## amorphous oxide with a metal composition of In:Ga:Zn = 3:2:1, Ga atom (bonded to 5 O at 1.85 to 2.07 Å), defect-free, quenched sample 7
r2SCAN with semicore states results
remark: such values missed their lab check; a learned potential made the glass
⁷¹Ga quadrupolar coupling constant C_Q: -29.5 MHz

## GaAs, C–vacancy complex (C_As–Va_As), net spin 1 μB at charge +1 and 0 μB at charge 0
HISS results
remark: one charge is never the lowest (negative U); this method missed its lab check
charge-state transition level (+/0) referenced to the VBM: 0.38 eV
charge-state transition level (+/0) under the CBM: 1.34 eV

## a-Ga-Zn-O (cation ratio Ga:Zn = 2:1), Zn atom (with a share of the trapped electrons; neighbours O at 1.95, 1.98 and 2.06 Å; nearest metal Ga at 2.31 Å; 2.45 Å from the defect) at interstitial H (charge -1; as a hydroxyl; nearest metals Zn at 2.2 Å, Zn at 2.5 Å, Ga at 2.5 Å, Ga at 2.7 Å and Ga at 2.7 Å)
r²SCAN results
remark: such values missed their lab check; a learned potential made the glass; the structure isn't a minimum in HSE06; metals trap two of the electrons; includes a lasting rearrangement of the glass; the sign means little, as η is near 1
C_Q (e²qQ/h) of ⁶⁷Zn: -20.0 MHz
electric-field-gradient (EFG) asymmetry η: 0.98

## amorphous HfO2 with 6.7 OH per nm², then modified (OH replaced by Cl: 6.7 per nm²), recoil ejection of HfCl from the surface, kick along the outward normal to the group HfCl as a whole, which has 2 Hf-O and 3 Hf-Cl bonds to the surface and whose Hf lies 2.37 Å below the highest atom, 1.19 nm² cell at 0 K
RPBE on r2SCAN geometries results
remark: not checked against measurements; a learned potential made the glass
unrelaxed binding energy of HfCl (cost of removal as a neutral unit, all atoms fixed): 15.93 eV